NaSn2I5 in Cmcm by a learned potential, harmonic, on a structure that the potential relaxed and DFT didn't -> MLIP-predicted lowest ω_opt(Γ) (< 0 if imaginary) 15 cm⁻¹, highest Γ-point phonon frequency without LO-TO splitting (machine-learning potential) 145 cm⁻¹, lowest cell-doubling zone-boundary phonon frequency (MLIP, imaginary modes shown as negative) 9 cm⁻¹, frequency of the most unstable phonon mode with a machine-learned interatomic potential (negative, or 0 if all modes are stable) 0 cm⁻¹, upper limit of the phonon spectrum predicted by an ML potential 164 cm⁻¹, MLIP-predicted mean phonon wavenumber 72 cm⁻¹
YSnTe3 in R3m, No. 160 by r2SCAN meta-GGA -> net spin moment 0.00 μ_B/atom